DFT results

compound; symmetry; functional; average atomic basin volume of palladium from Bader analysis [Å^3]; average atomic basin volume of germanium from Bader analysis [Å^3]
Pd5Ge; Cmmm; r2SCAN; 15.2; 13.1